Calculated properties

DFT-PBEsol gives substitutional Cd on the In site in In1 N1 O1 Zn1 (No. 26) (on 1 of 8 sublattice sites) (remark: doubtful: the moment doesn't fit the electron count, so bands are partly filled on this k-mesh) a total spin magnetic moment of the cell of 0.557 μ_B and a max. atomic spin moment ms of 0.095 μ_B.

PBEsol+DMFT gives Al1 Co1 Ir1 Ta1 (No. 160) a maximum long-time d-shell magnetic moment in the paramagnetic phase of 1.601 μ_B and a largest instantaneous d-electron local moment of 1.886 μ_B.

SevenNet-l3i5+D3(BJ) (machine-learned potential) predicts that Hf3 Se8 Ti1 (No. 1) has a formation energy per atom of -1.14 eV per atom.

rVV10 predicts that a neutral O vacancy (site 4 of 5) in Li2UMo2O10 (P-1) (30-atom cell, from the pure elements) (remark: doubtful: it includes the strain energy of another functional's geometry) has a ΔEf of 4.83 eV.